{"compound": "trigonal B₂OS₂", "space_group": "P3̄m1, no. 164", "method": "rev-vdW-DF2", "mass density [g cm⁻³]": 2.61, "energy relative to competing phases [meV/atom]": 7}
{"compound": "BaWO3F2", "space_group": "P21/c", "method": "r2SCAN meta-GGA", "mass density [g cm⁻³]": 5.87, "energy relative to competing phases [meV/atom]": 31, "E_coh per atom [eV/atom]": 6.00}